Simulation summary

* Cd<sub>4</sub>Hg<sub>2</sub>Se<sub>5</sub>Te (Cm): r2SCAN meta-GGA (remark: doubtful: the gap is so narrow that the bands may be inverted) hole conductivity effective mass (directional harmonic mean) 0.124 m₀
* Sr<sub>2</sub>Rh<sub>2</sub>Ga<sub>3</sub> (C2/m), substitutional Ir on the Rh site, 1 in 8: r2SCAN meta-GGA ⟨d<sub>NN</sub>⟩ (dopant site, 5-fold coordination) 2.564 Å, volumetric strain based on volume per atom 0.140 %
* MgCo<sub>4</sub>Ga<sub>3</sub> (R-3m), (11-20) face, 10.1 Å film: DFT-LDA workfunction 4.8 eV
* Ca<sub>2</sub>ScIn<sub>3</sub>O<sub>8</sub> (Cm): PBE0-1/3 energy relative to the composition-weighted average of CaSc<sub>2</sub>O<sub>4</sub> and CaIn<sub>2</sub>O<sub>4</sub> in their Cmcm forms 7.550 meV atom⁻¹
* KVS<sub>2</sub>O<sub>8</sub> (R-3), neutral native O interstitial, 36-atom cell: PBEsol0 (remark: doubtful) calculated largest energy gap near the Fermi level 1.607 eV
* Ca3Mg2Al7 (C2/m): PET-MAD-S 1.6 (machine-learned potential) enthalpy of formation -0.2 eV/atom
* BaPt<sub>2</sub>As (Fddd): DFT (PBEsol) volume per atom 27 Å³ per atom
* VMoF<sub>6</sub> (P4/mmm): MS1 electronic density of states near the Fermi level (within about 0.4 eV) 0.429 states/eV per atom, degree of spin polarisation around E<sub>F</sub> 100 %, largest local magnetic moment (spin contribution) 2.361 μ_B
* ZrNiB<sub>4</sub> (Cmmm), substitutional Pt on the Ni site, 1 in 4: r2SCAN meta-GGA a-axis length 7.176 Å, b-axis length 9.164 Å, c-axis lattice parameter 3.332 Å, ⟨d<sub>NN</sub>⟩ (dopant site, 10-fold coordination) 2.304 Å, volumetric strain based on volume per atom 3.002 %
* Sr<sub>2</sub>CdO<sub>3</sub> (P-3m1), (10-10) face, 12.3 Å film: MACE-MPA-0 (machine-learned potential) E<sub>surf</sub> 1.2 J m-2
* LaBiTe (P4/nmm), substitutional P on the Te site, 1 in 8: DFT-LDA substitution energy 1.7 eV
* Pd5Au (Cmmm), (100) surface, 7.8 Å film: r²SCAN+SOC workfunction 5.2 eV
* VRh<sub>3</sub> (P6<sub>3</sub>/mmc), (0001) face, 6.4 Å film: r2SCAN meta-GGA electronic density of states near the Fermi level (within about 0.2 eV) 1.164 states/eV per atom
* ordered Cs0.5Rb0.5GdSe2 (P2/m): DFT (PBEsol) crystal density 5.656 g cm⁻³, average nearest-neighbor distance 3.032 Å, average distance d<sub>avg</sub> from Rb to the 6 nearest atoms 3.470 Å, average distance d<sub>avg</sub> from Cs to the 6 nearest atoms 3.484 Å
* Sc<sub>3</sub>Pt<sub>2</sub>In (P4/mmm), (101) face, 12.6 Å film: HSE06 hybrid DFT electronic density of states near the Fermi level (within about 0.2 eV) 0.398 states/eV per atom
* TiPdGe (P-62m), substitutional Pb on the Ge site (next to 6 Pd and 3 Ti), 16.7% Pb: AM05 (remark: doubtful: the average over energy may be far from the value at the Fermi level itself, and can even change the other way) electronic density of states near the Fermi level (within about 0.4 eV) 0.665 states/eV per atom
* CoRu<sub>5</sub>Ni<sub>6</sub>Cu<sub>3</sub> (P31m): HSE06 hybrid DFT electronic density of states near the Fermi level (within about 0.4 eV) 0.371 states/eV per atom, degree of spin polarisation around E<sub>F</sub> 12.14 %, largest local magnetic moment (spin contribution) 2.159 μ_B
* Y<sub>2</sub>Ta<sub>2</sub>C<sub>3</sub> (C2/m), (001) face, 5.4 Å film: HSE12s calculated bandgap energy 0.0 eV
* In3GaNAs3 (Cm), (010) surface, 4.0 Å film: DFT (PBEsol) ionization potential 5.4 eV
* Ta<sub>2</sub>NbCo<sub>2</sub>Cu (I4/mmm): DFT (PBEsol) volume per atom 14 Å³ per atom
* Y<sub>3</sub>PtZn<sub>2</sub> (P-3m1), neutral Y monovacancy (8-fold site), 36-atom cell: DFT (PBEsol) electronic density of states near the Fermi level (within about 0.4 eV) 0.653 states/eV per atom
* TaMo2Se6 (Cm): rev-vdW-DF2 electronic density of states near the Fermi level (within about 0.4 eV) 0.386 states/eV per atom
* LaCrF<sub>6</sub> (Fm-3m): HISS calculated largest energy gap near the Fermi level 7.372 eV, calculated energy separation between the highest filled and lowest empty states 7.372 eV, largest local magnetic moment (spin contribution) 2.584 μ_B
* Hf2Ti3CN4 (I4mm), (110) surface, 6.5 Å film: HSEsol calculated bandgap energy 0.0 eV